Computed values

compound & system & method & remark & result \\
\hline
Si$_{52}$N$_{56}$H$_{16}$ model of Si-rich a-SiN:H with 13% hydrogen content & reaction Si-H + H2 → Si-H + H2 of one molecule with one Si-H bond, typical Si–H bond (1.49 Å), Si coordinated by 1 H + 1 N + 2 Si, leaving H bonded to 1 Si & rev-vdW-DF2 on r²SCAN+rVV10 geometries & barely checked against measurements; the glass is a bond-switching model; other bonds change too; probably about 0.2 eV too low, to judge by coupled cluster on molecules & saddle-point energy (isolated molecule + pristine glass taken as zero) 2.56 eV; reaction barrier measured from the molecule's most stable state beside the bond 2.10 eV \\
H-covered Si(111) with one adatom bound to each topmost Si & etch step (*Si)Si(OH)3 + H(g) → *Si• + SiH(OH)3(g) (H• breaking the last Si-Si back bond), supercell cross-section 1.15 nm² & HSE06-D3(BJ)//r²SCAN+rVV10 with a CCSD(T) cluster correction & this method missed its lab check on barriers; a lower path may exist; a state is metallic, and so sensitive to the k-mesh; its electronic state is in doubt; semilocal DFT tends to lower or remove radicals' barriers & transition-state energy relative to the separated reactants 0.97 eV \\
non-crystalline In$_2$O$_3$ & reaction In-O + NH3 → In-NH2 + H-O of one molecule with one In-O bond, one In–O bond (2.21 Å, chosen for a low saddle-point energy), In under attack 5-fold coordinated by O, leaving O 4-fold by In at 86°, 94° and 146° to the bond & rev-vdW-DF2 on r²SCAN+rVV10 geometries & barely checked against measurements; a learned potential made the glass; other bonds change too; probably about 0.2 eV too low, to judge by coupled cluster on molecules; the search is unsure in glasses with a metal; counted from a lower form of the glass & saddle-point energy (isolated molecule + pristine glass taken as zero) 1.11 eV \\
a-SiO$_2$ with a low mass density & reaction Si-O + HCl → Si-Cl + H-O of one molecule with one Si-O bond, scission of a representative 1.62 Å bond, with 4 O around the attacked silicon and 2 Si subtending 123° at the leaving oxygen & r²SCAN+rVV10 & barely checked against measurements; the glass is a bond-switching model; probably about 0.2 eV too low, to judge by coupled cluster on molecules & saddle-point energy (isolated molecule + pristine glass taken as zero) 1.82 eV; reaction barrier measured from the molecule's most stable state beside the bond 2.16 eV \\
non-crystalline MgSiO$_3$ & reaction Mg-O + NH3 → Mg-NH2 + H-O of one molecule with one Mg-O bond, at a representative 2.19 Å Mg–O bond, with the attacked Mg coordinated by 6 O, and the leaving O by 1 Si and 3 Mg at 90°, 90° and 99° to that bond & rev-vdW-DF2 on r²SCAN+rVV10 geometries & barely checked against measurements; a learned potential made the glass; other bonds change too; probably about 0.2 eV too low, to judge by coupled cluster on molecules; the search is unsure in glasses with a metal; leaves out any barrier to the bond's final parting; a higher saddle may lie on the way & saddle-point energy (isolated molecule + pristine glass taken as zero) 2.01 eV \\
non-crystalline TiSi$_2$O$_6$ & reaction Si-O + H2O → Si-OH + H-O of one molecule with one Si-O bond, arithmetic mean across 3 typical bonds & rev-vdW-DF2 on r²SCAN+rVV10 geometries & barely checked against measurements; a learned potential made the glass; probably about 0.2 eV too low, to judge by coupled cluster on molecules; the search is unsure in glasses with a metal; at some sites the attacked bond doesn't fully break; at some sites a higher saddle may lie on the way & saddle-point energy (isolated molecule + pristine glass taken as zero) 1.08 eV \\
non-crystalline Na$_2$Si$_2$O$_5$ & reaction Na-O + H2 → Na-H + H-O of one molecule with one Na-O bond, lowest-lying among such bonds considered & r²SCAN on r²SCAN+rVV10 geometries & barely checked against measurements; a learned potential made the glass; probably about 0.2 eV too low, to judge by coupled cluster on molecules; the search is unsure in glasses with a metal; the attacked bond doesn't fully break & saddle-point energy (isolated molecule + pristine glass taken as zero) 1.02 eV \\
organosilicate glass (SiCOH) in porous form (methyl:Si = 2:3, cell formula Si$_{27}$C$_{18}$O$_{45}$H$_{54}$) & reaction Si-CH3 + HBr → Si-Br + CH4 of one molecule with one Si-CH3 bond, at a typical Si–C linkage of 1.84 Å, target Si bonded to 3 O and 1 C, leaving C to 3 H and 1 Si, with Si–C–X angles of 110°, 111° and 112° & PBE0-D3(BJ) on r²SCAN+rVV10 geometries & barely checked against measurements; the glass is a bond-switching model; probably about 0.2 eV too low, to judge by coupled cluster on molecules & saddle-point energy (isolated molecule + pristine glass taken as zero) 1.53 eV; reaction barrier measured from the molecule's most stable state beside the bond 1.95 eV \\